[HSE06] Cl8I2Os (space group C2/m): calculated least direct gap = 0.54 eV